First-principles data

Compound; Symmetry; Theory; Remark; Result
F6RbTc; R-3m, No. 166; PBEsol+DMFT; -; calculated band gap 0.0 eV
GeMgPb2S2Se2; C2, No. 5; MN15; doubtful: it includes the strain energy of another functional's geometry; energy of mixing from Pb2MgGeS4 and Pb2MgGeSe4 in the Pmm2 structure 2.185 meV/atom